{"compound": "SiH2(CH3)2 adsorbed on W(110)", "method": "r²SCAN+rVV10//rev-vdW-DF2", "remark": "the same calculation in rev-vdW-DF2 missed its lab check on binding energies", "harmonic free energy of adsorption at 10 Pa (200 °C) [eV]": -1.51, "harmonic free energy of adsorption at 10 Pa (300 °C) [eV]": -1.25, "harmonic free energy of adsorption at 10 Pa (400 °C) [eV]": -0.99}
{"compound": "Al(C2H5)Cl2 adsorbed on Al/Ru-terminated RuAl(110)", "method": "rev-vdW-DF2", "remark": "this method missed its lab check on binding energies", "harmonic free energy of adsorption at 10 Pa (200 °C) [eV]": -0.98, "harmonic free energy of adsorption at 10 Pa (300 °C) [eV]": -0.70, "harmonic free energy of adsorption at 10 Pa (400 °C) [eV]": -0.42}